monoclinic Sr2HfSnO6 (space group C2/m); MACE-MPA-0 (machine-learned potential); formation enthalpy: -2.98 eV atom⁻¹
tetragonal Ba2HfO4 (space group I4/mmm); GGA-PBEsol; a-axis lattice constant: 4.150 Å; c lattice constant: 13.40 Å
trigonal In3P2Sb (space group P3m1), biaxial ε_∥ = +2% in (0001) ∥ {111}_cubic; GGA-PBEsol; a-axis lattice constant: 4.378 Å; c lattice constant: 10.48 Å
In3Te2S, two-dimensional (2D) nanosheet; HSE06@PBE; calculated E_gap: 2.49 eV